{"formula": "SrCaSe3S", "sg": "Aem2, No. 39", "xc": "WC", "remark": "doubtful: it includes the strain energy of another functional's geometry", "formation enthalpy [eV per atom]": -1.4}